DFT results

With LDA, we obtain for Sc3HfIr8 (R3m) a heat of formation of -0.72 eV/atom.
With MACE-MPA-0 (machine-learned potential), we obtain for Na2Nb2O3Te3 (R3m) a heat of formation of -1.32 eV/atom.
Calculations on Sn6GeSi3 (Cm) with SevenNet-0 (machine-learned potential) yield a heat of formation of 0.11 eV/atom.
Calculations on Sr8Sb4OH2 (I4/mmm) with MACE-MPA-0 (machine-learned potential) yield a heat of formation of -1.23 eV/atom.
Calculations on Ga2AlSbAs2 (Pm) with PBE yield a heat of formation of -0.30 eV/atom.
With PBE, we obtain for ZnCr2Se4 (Fd-3m) a heat of formation of -0.59 eV/atom.
With PBE, we obtain for Sr2TiZrO6 (P4/mmm) a heat of formation of -3.19 eV/atom.
Calculations on wurtzite GaAs (P63mc) with PBE yield a heat of formation of -0.34 eV/atom. When GaAs (F-43m) is measured, the formation enthalpy is -71 kJ/mol (298 K).
Calculations on MnFe7B4 (Cmm2) with MACE-MPA-0 (machine-learned potential) yield a heat of formation of -0.31 eV/atom.
Calculations on LaAg2 (P6/mmm) with PBEsol yield a heat of formation of -0.27 eV/atom.
With PBE, we obtain for CsMn2P2 (I4/mmm) a heat of formation of -0.51 eV/atom.
With r2SCAN, we obtain for NaAu3S2 (C2/m) a heat of formation of -0.31 eV/atom.
Calculations on TaWIr2 (P4/mmm) with PBEsol yield a heat of formation of -0.44 eV/atom.
Calculations on MgGaAlSe4 (I-4) with PBEsol yield a heat of formation of -0.85 eV/atom.
Calculations on MnHg2Sn2 (Fmmm) with PBEsol yield a heat of formation of 0.06 eV/atom.
Calculations on Nd2Mo2Fe15 (R-3m) with PBE yield a heat of formation of 0.05 eV/atom.